Formula; Space group; Case; Functional; Remark; Result
single Ir atom adsorbed on Cu(110); -; -; r2SCAN+rVV10; the adatom is metastable, as it's lower once it enters or rearranges the surface; "nearest-neighbour distance to Cu at the preferred adsorption site 2.41 angstrom; adatom height at the lowest-energy site, relative to the outermost atom of the clean surface 1.15 angstrom; atoms-in-molecules (AIM) charge at the lowest-energy site -0.56 e; absolute value of the Hirshfeld-projected spin moment on the adatom, most stable site 0.00 Bohr magnetons"
a free-standing (101) film of 4 cation layers cut from anatase (I41/amd) TiO2; -; at +2% biaxial strain, bare; r2SCAN on r2SCAN+rVV10 geometries; not checked against measurements; "surface energy σ (mean of both faces, relative to the equally strained crystal) 0.71 J m⁻²; unsigned vacuum potential jump ΔV_vac between opposite faces 0.00 eV"
HfCp2Me2 adsorbed on bare β-Mo2N(001); -; coverage 0.69 per nm², intact; r2SCAN+rVV10; "partly dissociated, with a bond stretched by over 18%; the surface is metastable, as it has a lower form"; "shortest Hf_ads–Mo_surf bond distance 2.88 angstrom; shortest C_ads–Mo_surf bond distance 2.25 angstrom; shortest Hf_ads–N_surf bond distance 2.35 angstrom; shortest H_ads–Mo_surf bond distance 2.08 angstrom; largest Hf-C bond length change upon adsorption 1.797 angstrom; largest adsorption-induced change in C-C bond length 0.108 angstrom"
atomic O adsorbed on GaAs(110), with one OH on each top Ga and one H on each top As; -; coverage 0.74 per nm², reacted: OH (with H from the surface, on As); RPBE-D3//r2SCAN+rVV10; "not checked against measurements; the surface is metastable, as it has a lower form; other products may be lower"; reactive chemisorption energy, gas-phase reference (negative = exothermic) -5.10 eV
ruthenium (Ru); P6₃/mmc; glide on (101̄0) with slip vector 1/3[1̄21̄0], 2% biaxial tensile strain in the plane; RPBE on r2SCAN geometries; not checked against measurements; unstable stacking-fault energy, also relaxed sideways 1088 mJ/m²
Mo(OH)/Mo(110) adsorption system; -; -; rev-vdW-DF2; -; "shortest Mo-Mo bond length at the adsorbate/surface interface 2.40 angstrom; smallest bond length between O of the adsorbate and Mo of the surface 2.18 angstrom; internal Mo-O bond length of the adsorbate 2.08 angstrom; internal O-H bond length of the adsorbate 0.97 angstrom"
interstitial H in a-InGaZnO₄ at a reduced density of 5.53 g/cm³; -; mean over samples, E_F = E_c, versus ½H₂; DD-PBE0; "a learned potential made the glass; not checked against measurements"; "min. E_f over sites (charge state +1) -0.57 eV; minimum E_form over sites (q = -1, non-hydride structures omitted at q = -1) -0.02 eV"
methylated a-SiO₂ (SiOCH model) with 2.8 Si-CH₃ and 1.4 OH per nm²; -; "bis(ethylcyclopentadienyl)ruthenium adsorbed on a full inhibitor layer of octylphosphonic acid (bound by OctPO3H2 + OH* → PC8H18O3* + H2O; 0.7 per nm²), simulation cell cross-section 1.45 nm²"; transition-state theory on ωB97M-V//r2SCAN+rVV10; "not checked against measurements; one patch of a glass that a learned potential made; the slab may have a lower form; with estimated vibrations"; "Arrhenius activation energy for molecular desorption (250 °C) 0.92 eV; log10 of the molecular desorption rate constant in s⁻¹ at 150 °C 7.3; log10 of the molecular desorption rate constant in s⁻¹ at 250 °C 9.4; log10 of the molecular desorption rate constant in s⁻¹ at 350 °C 10.8"
Ge dangling bond with two Ge and one O back bonds near the Ge(001)/HfO₂ interface; -; 0.4 Å into the Ge from interface 2, the lower (001) face of Ge against HfO2, total charge 0, reaction: Ge• + H2 → Ge-H + H; HISS; "one path at one site in one model; the released atom ends up bonded, not free; the start is hardly a minimum; not checked against measurements"; forward reaction barrier 0.02 eV
gaseous HfCl3(NSi2H6)⁻; -; doublet, anion of: trichloro(disilylamido)hafnium; ωB97X-D3(BJ); -; "distance from the Hf centre to the nearest ligand Cl atom 2.425 angstrom; longest Hf–Cl distance from the central atom to a ligand 2.430 angstrom; R_Hf–N 2.096 angstrom; smallest ∠(Cl–Hf–Cl) 97 degrees; max. bond angle Cl-Hf-Cl 147 degrees; minimum Cl-Hf-N angle 91 degrees"
tetragonal (P42/nmc) ZrO2 with Gd on 18.8% of the cation sites and compensating vacancies on 4.69% of the O sites; -; stress-free, one quasi-random Zr26Gd6O61 cell; DFT-LDA; "the same calculation in r2SCAN+rVV10 missed its lab check; the tetragonal cell is distorted, and is tetragonal only on average; nearer to cubic than to tetragonal"; "mean strain-clamped static permittivity, electronic plus ionic 31.6; lowest principal static κ at fixed strain 29.2; intermediate principal low-frequency dielectric constant at constant strain, ionic plus electronic 31.4; highest principal static relative permittivity at constant strain 34.3"
TiAl; P4/mmm; P trapped at a vacancy of Al, P next to 8 Ti and 4 Al; r2SCAN meta-GGA; "run without spin, though r2SCAN would give the crystal moments; rough, from a coarse k-mesh"; relaxation volume ΔV_rel -5.6 Å³
(1̄11) facet of monoclinic HfO₂ hydroxylated to 2.3 terminal and 2.3 bridging OH sites per nm²; -; "band of the C-N stretch of NH bonded to C and Hf (mixed with the bend of CH bonded to two C; one mode per cell) at the reacting site after the step OH* + aniline → NHPh* + H2O, supercell cross-section 1.3 nm²"; GGA-PBEsol; "not checked against measurements; the product may have lower forms"; absolute IR intensity A per cell (E-field perpendicular to the surface) 25 km/mol
RuAl(110)-supported Rh_6 cluster (bare support); -; lowest-energy flat-lying configuration; GGA-PBEsol; -; "shortest intracluster Rh–Rh distance 2.56 angstrom; shortest distance to a surface Al atom 2.40 angstrom; net atomic charge summed over the cluster, Bader method -3.43 e; Σm_Hirshfeld over the cluster atoms (spin only) 0.0 Bohr magnetons; binding energy of the cluster to the surface, relative to the free cluster in the same frozen geometry (positive if bound) 19.73 eV"
SiF₂CH₃* → CH₃* + SiF₂* reaction on silicon-terminated PtSi(011) (axes b < a < c); -; -; optB88-vdW//rev-vdW-DF2; not checked against measurements; ΔE_rxn (species adsorbed separately) -0.22 eV
ZrHCl⁺ formation from gas-phase ZrHCl₂ (e⁻ + ZrHCl₂ → ZrHCl⁺ + Cl + 2e⁻); -; -; CCSD(T)//ωB97X-D3(BJ); not checked against measurements; 0 K thermochemical limit for the reaction 12.41 eV
post-reaction complex for the gas-phase ligand metathesis RhCl₃ + AlH(CH₃)₂ → RhHCl₂ + Al(CH₃)₂Cl; -; multiplicity: singlet; ωB97X-D3(BJ); -; "rhodium–aluminum interatomic distance for the additional bond joining the reactants 2.48 angstrom; Mayer bond order of the extra rhodium–aluminum bond connecting the two reactant fragments 0.32; rhodium–carbon interatomic distance for the additional bond joining the reactants 2.04 angstrom; Mayer bond order of the extra rhodium–carbon bond connecting the two reactant fragments 0.94; chlorine–aluminum interatomic distance for the additional bond joining the reactants 2.19 angstrom; Mayer bond order of the extra chlorine–aluminum bond connecting the two reactant fragments 0.76"
gas-phase release of a singly charged oxygen cation from VO₂Cl⁺ to form VOCl; -; -; ωB97M-V//ωB97X-D3(BJ); "not checked against measurements; unsure, as CCSD(T) disagrees; the double hybrid and the other functionals disagree"; 0 K dissociation energy 7.53 eV
Br atom transfer from adsorbed AlBrI₂ to the Al-terminated Al₃Ta(110) surface, leaving AlI₂*; -; -; optB88-vdW//rev-vdW-DF2; this method puts whole depositions too far uphill; ΔE_rxn (species adsorbed separately) 0.32 eV
the gas-phase protolysis SiHCl3 + H2O2 → SiCl3OOH + H2; -; -; ωB97M-V//ωB97X-D3(BJ); -; "ΔH_r(T = 298 K) -82.4 kJ/mol; reaction Gibbs energy Δ_rG at 100 °C and 1 bar -69.2 kJ/mol; reaction Gibbs energy Δ_rG at 200 °C and 1 bar -66.1 kJ/mol; reaction Gibbs energy Δ_rG at 300 °C and 1 bar -63.3 kJ/mol; reaction Gibbs energy Δ_rG at 400 °C and 1 bar -60.8 kJ/mol"
electron-attachment-induced fragmentation of vapor-phase TiF₂(OH) into TiF(OH)⁻ and neutral F; -; -; ωB97M-V//ωB97X-D3(BJ); not checked against measurements; 0 K thermochemical limit for the reaction 5.56 eV
β-Si3N4(0001) with 6.0 NH2 and 6.0 NH per nm²; -; reaction N-H* + WF6 → N-WF5* + HF (first ligand exchange), 1.50 nm² cell; RPBE//r2SCAN+rVV10; "r2SCAN+rVV10 missed its lab check on barriers; other bonds change too"; "activation energy with respect to the adsorbed reactant 0.87 eV; E_TS relative to separated reactants 1.18 eV; activation energy of the reverse reaction starting from the adsorbed products 0.69 eV; overall reaction barrier, maximum energy rise from any state to a subsequent state, including product desorption 1.18 eV"
a-SiCN:H with 21 at.% H (modeled as Si₄₆N₃₂C₂₆H₂₈); -; one CO2 molecule, one cell's bottleneck, ring composition 10 Si, 6 C, 4 N, center 1.66 Å from the nearest unperturbed host atom, shortest guest–host distance 2.18 Å (O–H); transition-state theory on r2SCAN+rVV10; "not checked against measurements; the glass is a bond-switching model; for the intact gas, which may also react with the glass; uncertain by an order of magnitude or more; a real film may be far more permeable"; "base-10 logarithm of the gas permeability of that cell in mol/(m·s·Pa) at 25 °C in the dilute limit -22.8; base-10 logarithm of the gas permeability of that cell in mol/(m·s·Pa) at 200 °C in the dilute limit -20.0; base-10 logarithm of the gas permeability of that cell in mol/(m·s·Pa) at 400 °C in the dilute limit -18.5"
Ru_3 on TiN(111) with the next N plane completely substituted by O; -; lowest-lying isomer found, unreacted with the support; RPBE; "the same calculation in r2SCAN+rVV10 missed its lab check; rests on an intact structure that is metastable against reacting with the surface; an idealized termination"; E_(N−1) + E_1 − E_N (adsorbed clusters and isolated adatom) 1.99 eV